Rb$_2$PbTe$_2$ (space group No. 72), +0.75% (001) biaxial strain by HSE06 hybrid DFT (remark: doubtful) → mean electron mass 0.93 electron masses
CuV$_2$O$_6$ (space group No. 2), -1% uniaxial strain parallel to [001] by r2SCAN meta-GGA (remark: doubtful) → mean electron mass 3.50 electron masses
Ru$_2$As$_2$TeSe (space group No. 2) by HSE06 hybrid DFT → volume 18.4 Å³ per atom
tetragonal La$_2$CoO$_4$ (space group No. 139) by MS1 (remark: doubtful: the run may have ended in a false, metastable or unconverged electronic or spin state) → net moment 0.14 μB per atom
Zr$_4$GaSiC$_2$ (space group No. 187), +1.2% (10$\bar{1}$0) biaxial strain by DFT (PBEsol) → density of states within about 0.2 eV of the Fermi level 0.352 states/eV per atom, energy relative to the unstrained cell 4.182 meV/atom, mean in-plane stress, positive in tension 3.457 GPa
Rb$_5$RhTeO$_2$ (space group No. 123) by HSE06 hybrid DFT → net moment 0.22 μB per atom
V5W3 (space group P4/mmm) by DFT (PBEsol) → volume 13.9 Å³ per atom
Fe$_4$CoSn$_2$ (space group No. 166) by PBEsol+SOC → net moment 1.51 μB per atom
TiRu$_2$Al$_5$ (space group No. 8) by r2SCAN meta-GGA → volume 14.9 Å³ per atom
Cu2CdO4 (space group I41/a), -1.5% biaxial strain in the (001) plane by HSE06 hybrid DFT → strain normal to the (001) plane 1.058 %
anti-La2O3-type Mg$_3$N$_2$, +1.5% (11$\bar{2}$0) biaxial strain by HSE06 hybrid DFT → calculated band gap 2.70 eV [experimental value: unstrained Mg3N2 (anti-bixbyite, Ia-3): band gap 2.8 eV]
SrYAgSe$_3$ (space group No. 63), +1% (100) biaxial strain by MACE-MPA-0 (machine-learned potential) → energy relative to the unstrained cell 1.283 meV/atom, mean in-plane stress, positive in tension 0.777 GPa
TaGeNi$_{12}$Ga$_2$ (space group No. 139), -4.5% (001) biaxial strain by r2SCAN meta-GGA → lattice constant a 4.839 Å, lattice constant c 14.87 Å, density 10.46 g/cm³, mean distance to the nearest neighbour 2.410 Å, shortest distance from Ga to its first shell of neighbours 2.420 Å, longest distance from Ga to its first shell of neighbours 2.549 Å
ZrP$_2$O$_6$Cl$_2$ (space group No. 164) by HSE06+D3(BJ) → volume 15.7 Å³ per atom
Mg$_3$CdHf$_4$Pt$_6$ (space group No. 6) by rVV10 → energy of formation -0.79 eV per atom
rhombohedral Lu$_6$MoO$_{12}$ by PET-OMat-S (machine-learned potential) → volume 12.8 Å³ per atom